Calculations on cubic LiTiRhSn [No. 216] with HSE06 yield a volume of 15 A^3/atom.
With MS-B86bl, we obtain for rhombohedral In2S3 [No. 167] (uniaxial strain ∥ [11-20]: +0.5%) a calculated minimum direct band gap of 1.101 eV. In experiments on unstrained In2S3 (β, I41/amd), the smallest direct gap is 2.03 eV (300 K, optical).
Calculations on monoclinic Y2Pd6Al [No. 12] with MACE-MPA-0 (machine-learned potential) yield a bulk elastic modulus of 109 GPa.
Calculations on rhombohedral TaTiCo3Cu [No. 160] (uniaxial strain ∥ [0001]: +2.4%) with HISS+SOC yield a density of electronic states g(E) within roughly 0.2 eV on either side of the Fermi level of 0.551 states/eV per atom, an energy relative to the unstrained structure of 6.469 meV/atom and an axial stress under uniaxial loading (tensile positive) of 6.575 GPa.
Calculations on trigonal CuCoNiSn2 [No. 156] with MACE-MPA-0 (machine-learned potential) yield a ΔEf of 0.0 eV/atom.
Calculations on tetragonal CdCu2I4 [No. 121] with PBEsol (remark: without LO-TO splitting) yield a highest optical phonon frequency at Γ of 150 cm-1.
Calculations on orthorhombic PbAg2GeO4 [No. 23] with HSE06 yield a calculated minimum direct band gap of 2.581 eV.
Calculations on monoclinic Ni6Mn5Fe [No. 12] with MEAM (force field) yield a volume of 12 A^3/atom.
Calculations on LaScPtCoZn4 [Amm2] with SOGGA yield a density of electronic states g(E) within roughly 0.2 eV on either side of the Fermi level of 0.597 states/eV per atom.
With PET-OMat-S (machine-learned potential), we obtain for tetragonal LiNbIrAl [No. 131] a volume of 15 A^3/atom.
With rVV10, we obtain for trigonal W4S7Te [No. 156] (remark: without LO-TO splitting) a highest optical phonon frequency at Γ of 410 cm-1.
Calculations on cubic Ni6BBi2 [No. 225] (uniaxial strain ∥ [110]: -1%) with r2SCAN yield a density of 11.07 g cm⁻³, an average nearest-neighbor distance of 2.139 angstrom, a d_min(B–first shell) of 1.972 angstrom, a maximum first-shell bond length around boron of 1.973 angstrom and a mean strain normal to the load axis of 0.445 %.
With PET-OMat-S (machine-learned potential), we obtain for monoclinic V6CSe2 [No. 12] a lowest ω_opt(Γ) (< 0 if imaginary) of 101.5 cm-1.
With HSE06, we obtain for orthorhombic NpPt [No. 63] a volume of 24 A^3/atom.
With PBEsol, we obtain for AgAu3In [P-1] (on the lattice of AgCu3In) (remark: doubtful) a density of electronic states g(E) within roughly 0.2 eV on either side of the Fermi level of 0.238 states/eV per atom.
With r2SCAN-L, we obtain for CdO [Pm-3m] (at 12 GPa) a calculated bandgap of 0.0 eV. As measured, CdO (Fm-3m) has an optical gap of 2.29 eV (polycrystal, direct, Burstein-shifted, electron concentration 0.9 to 1.6e20 cm-3, photocurrent quantum yield spectra).